r2SCAN gives A15 Ta3Sn (remark: without LO-TO splitting) a highest optical phonon frequency at Γ of 199 cm⁻¹.
r2SCAN+U gives NiCrV4O12 (#1) (remark: without LO-TO splitting) a highest optical phonon frequency at Γ of 961 cm⁻¹.
r2SCAN+U predicts that Zn3MnO4 (Pmn21) (remark: without LO-TO splitting) has a highest optical phonon frequency at Γ of 541 cm⁻¹.
r2SCAN+rVV10 gives Sc4Te5Se (#12) (remark: without LO-TO splitting) a highest optical phonon frequency at Γ of 273 cm⁻¹.
r2SCAN+U predicts that Ca2TiTaO6 (#11) (remark: without LO-TO splitting) has a highest optical phonon frequency at Γ of 843 cm⁻¹.
PBEsol+U gives GdNiO2 (#12) (remark: without LO-TO splitting) a highest optical phonon frequency at Γ of 642 cm⁻¹.
r2SCAN predicts that LiCo5S8 (#216) (remark: without LO-TO splitting) has a highest optical phonon frequency at Γ of 460 cm⁻¹.
r2SCAN+U predicts that KNiP3O9 (R3) (remark: without LO-TO splitting) has a highest optical phonon frequency at Γ of 1259 cm⁻¹.
r2SCAN+U gives MgZnV4O10 (#38) (remark: without LO-TO splitting) a highest optical phonon frequency at Γ of 1016 cm⁻¹.
r2SCAN gives Li5ReN4 (#59) (remark: without LO-TO splitting) a highest optical phonon frequency at Γ of 963 cm⁻¹.
r2SCAN+U predicts that MgCo2F6 (#146) (remark: without LO-TO splitting) has a highest optical phonon frequency at Γ of 493 cm⁻¹.
r2SCAN predicts that MnCu3 (#221) (remark: without LO-TO splitting) has a highest optical phonon frequency at Γ of 252 cm⁻¹.
r2SCAN gives BaHfGeO5 (#15) (remark: without LO-TO splitting) a highest optical phonon frequency at Γ of 858 cm⁻¹.
r2SCAN+rVV10 gives Sr7Bi3O2 (I4/mmm) (remark: without LO-TO splitting) a highest optical phonon frequency at Γ of 280 cm⁻¹.
r2SCAN+rVV10 predicts that RuBi4I2 (I4/m) (remark: without LO-TO splitting) has a highest optical phonon frequency at Γ of 274 cm⁻¹.
r2SCAN gives Ag2CuF6 (P21/c) (remark: without LO-TO splitting) a highest optical phonon frequency at Γ of 480 cm⁻¹.
r2SCAN+U predicts that Na3Mn2SbO6 (#12) (remark: without LO-TO splitting) has a highest optical phonon frequency at Γ of 596 cm⁻¹.
r2SCAN+rVV10 predicts that indium monotelluride (#160) (remark: without LO-TO splitting) has a highest optical phonon frequency at Γ of 206 cm⁻¹.
r2SCAN gives G-phase Nb6Co16Si7 (remark: without LO-TO splitting) a highest optical phonon frequency at Γ of 484 cm⁻¹.
r2SCAN gives niobium pyrophosphate (#29) (remark: has imaginary modes; without LO-TO splitting) a highest optical phonon frequency at Γ of 1241 cm⁻¹.
r2SCAN gives CuScOS (#129) (remark: without LO-TO splitting) a highest optical phonon frequency at Γ of 592 cm⁻¹.
r2SCAN+U gives Sr2CoTaO6 (Fm-3m) (remark: without LO-TO splitting) a highest optical phonon frequency at Γ of 866 cm⁻¹.
r2SCAN+U predicts that Sr2TaVO6 (#87) (remark: without LO-TO splitting) has a highest optical phonon frequency at Γ of 839 cm⁻¹.
r2SCAN gives ScHf4N5 (#87) (remark: without LO-TO splitting) a highest optical phonon frequency at Γ of 530 cm⁻¹.